Simulation summary

Calculations on the Σ3 (111)[1-10] symmetric tilt grain boundary in diamond-cubic Si with HSE06 hybrid DFT (remark: not checked against measurements) yield an ideal work of separation of 3.18 J/m2.

Calculations on a layer of fluorine (2.8 atoms/nm²) sandwiched between two (110) surfaces of C11b-type MoSi₂ (stack given from the bottom upwards, close-packed rows aligned) with r2SCAN meta-GGA (remark: this method missed its lab check; an idealized interface; the parted faces rebuild) yield a work of separation W_sep at the weakest plane of 3.05 J/m2.

Calculations on the Σ31 (651)[-111] symmetric tilt grain boundary in bcc Mo with r2SCAN meta-GGA (remark: not checked against measurements) yield an ideal work of separation of 4.57 J/m2.

With RPBE, we obtain for the Σ37 (750)[001] symmetric tilt grain boundary in fcc Al (remark: not checked against measurements) an ideal work of separation of 1.45 J/m2.